First-principles data

* wurtzite ZnO, lithium–lithium complex (Li_i–Li_Zn), charge 0, Cs symmetry, local vibrational mode: the 5th highest of 8, shared by the defect's Li and Li, in a phonon gap: r2SCAN meta-GGA (remark: its lab check passed, but had no case like this; the structure may be metastable in r2SCAN) harmonic LVM isotope shift, ⁶Li substituted for ⁷Li at both of the defect's Li atoms 9.5 cm^-1
* rock-salt MgO, boron–aluminum complex (B_Mg–Al_Mg), charge +2, Cs symmetry, local vibrational mode: the 2nd highest of 4: r2SCAN meta-GGA (remark: its lab check passed, but had no case like this) change in harmonic wavenumber when the defect's boron-11 atom is replaced by boron-10 41.6 cm^-1, ¹⁶O → ¹⁸O isotope shift of the harmonic frequency for an O atom 1.41 Å from the defect B atom -8.7 cm^-1
* diamond-cubic Ge, boron–arsenic complex (B_Ge–As_Ge), at the measured lattice, charge 0, C3v symmetry, local vibrational mode: the highest of 2, 2-fold degenerate: r2SCAN meta-GGA change in harmonic wavenumber when the defect's boron-11 atom is replaced by boron-10 24.4 cm^-1
* HfO2 (space group Pca2_1, orthorhombic), silicon–nitrogen complex (Si_Hf–N_O), charge -1, at a 4-fold site of O, C1 symmetry, local vibrational mode: the highest of 3: r2SCAN meta-GGA (remark: its lab check passed, but had no case like this; the structure may be metastable in r2SCAN) change in harmonic wavenumber when the defect's silicon-28 atom is replaced by silicon-30 -2.1 cm^-1, ν_harm(¹⁵N) − ν_harm(¹⁴N) for isotopic substitution of the defect N -8.6 cm^-1, ¹⁶O → ¹⁸O isotope shift of the harmonic frequency for an O atom 1.68 Å from the defect Si atom -21.4 cm^-1
* bixbyite Sc2O3, nitrogen substitutional on oxygen (N_O), charge +2, C1 symmetry, local vibrational mode: the only one, mainly a stretch of O-N: r2SCAN meta-GGA (remark: its lab check passed, but had no case like this) ν_harm(¹⁵N) − ν_harm(¹⁴N) for isotopic substitution of the defect N -18.9 cm^-1, ¹⁶O → ¹⁸O isotope shift of the harmonic frequency for an O atom 1.38 Å from the defect N atom -26.0 cm^-1
* c-In2O3, vacancy–silicon complex (V_In–Si_In), charge -2, C1 symmetry, local vibrational mode: the highest of 4, mainly a stretch of O-Si: r2SCAN meta-GGA (remark: its lab check passed, but had no case like this) change in harmonic wavenumber when the defect's silicon-28 atom is replaced by silicon-30 -10.4 cm^-1, ¹⁶O → ¹⁸O isotope shift of the harmonic frequency for an O atom 1.63 Å from the defect Si atom -28.7 cm^-1
* monoclinic ZrO2, nitrogen–nitrogen complex (N_O–N_O), charge +2, at a 3-fold site of O, C1 symmetry, local vibrational mode: the only one, mainly a stretch of N-N: r2SCAN meta-GGA (remark: its lab check passed, but had no case like this; the ground state's spin is unsure) harmonic wavenumber shift Δν for double ¹⁵N-for-¹⁴N substitution of the defect's two nitrogen atoms -49.3 cm^-1
* wurtzite GaN (space group P63mc), Li on Ga's site next to P on N's site, charge -2, C3v symmetry, local vibrational mode: the 6th highest of 7, 2-fold degenerate, in a phonon gap: r2SCAN meta-GGA (remark: its lab check passed, but had no case like this) harmonic isotope shift for ⁷Li → ⁶Li substitution at the defect Li site 6.6 cm^-1
* C (space group Fd-3m, cubic), carbon interstitial (C_i), charge -2, Cs symmetry, local vibrational mode: the highest of 3 found about its light atoms, mainly a stretch of C-C: r2SCAN meta-GGA (remark: the structure may be metastable in r2SCAN) harmonic vibrational frequency shift on substituting ¹³C for the defect's ¹²C -18.6 cm^-1, ¹²C→¹³C isotope shift of the harmonic frequency for one C atom 1.33 Å from the defect's C -45.3 cm^-1
* 3C-SiC (space group F-43m), interstitial C, 3C polytype, charge +2, D2d symmetry, local vibrational mode: the 2nd highest of 2, an asymmetric Si-C-Si stretch, degenerate, in a phonon gap: r2SCAN meta-GGA (remark: its lab check passed, but had no case like this) harmonic vibrational frequency shift on substituting ¹³C for the defect's ¹²C -10.5 cm^-1
* 2H-WS2, vacancy–carbon complex (V_W–C_S), 2H polytype, at the measured lattice, charge -2, C1 symmetry, local vibrational mode: the 4th highest of 4, mostly of atoms other than the defect's C, in a phonon gap: r2SCAN meta-GGA (remark: its lab check passed, but had no case like this) harmonic vibrational frequency shift on substituting ¹³C for the defect's ¹²C -0.4 cm^-1
* cubic BAs, hydrogen–vacancy complex (H_i–V_As), charge +1, C3v symmetry, local vibrational mode: the highest of 3 found about its light atoms, mainly a stretch of B-H: r2SCAN meta-GGA harmonic frequency shift on replacing the defect's hydrogen with deuterium -651.4 cm^-1, ν(H)/ν(D) (harmonic, H → D at the defect) 1.359, harmonic isotope shift for ¹¹B → ¹⁰B at a B atom 1.20 Å from the defect's H 9.8 cm^-1
* hexagonal La2O3, silicon substitutional on lanthanum (Si_La), charge +1, nearly C3v symmetry, local vibrational mode: the highest of 3, 2-fold degenerate: r2SCAN meta-GGA (remark: its lab check passed, but had no case like this) change in harmonic wavenumber when the defect's silicon-28 atom is replaced by silicon-30 -13.6 cm^-1
* 2H-WSe2 (space group P6_3/mmc, hexagonal), oxygen–nitrogen complex (O_Se–N_Se), 2H polytype, at the measured lattice, charge -1, C3v symmetry, local vibrational mode: the 4th highest of 5, 2-fold degenerate: r2SCAN meta-GGA change in harmonic vibrational frequency upon ¹⁸O labeling of the ¹⁶O atom of the defect -23.6 cm^-1
* alpha-CaF2, oxygen–oxygen complex (O_F–O_F), charge +1, D2h symmetry, local vibrational mode: the 2nd highest of 2: r2SCAN meta-GGA (remark: may lie within the host's longitudinal optical band) ¹⁶O → ¹⁸O isotope shift of the harmonic frequency (both defect O atoms substituted) -11.9 cm^-1
* HfZrO4 (space group Pc), Si on Hf's site next to a vacancy of Hf, polar orthorhombic phase, Hf and Zr in alternate (001) planes, charge -4, C1 symmetry, local vibrational mode: the highest of 3, mainly a stretch of O-Si: r2SCAN meta-GGA (remark: its lab check passed, but had no case like this) change in harmonic wavenumber when the defect's silicon-28 atom is replaced by silicon-30 -13.4 cm^-1, ¹⁶O → ¹⁸O isotope shift of the harmonic frequency for an O atom 1.58 Å from the defect Si atom -33.1 cm^-1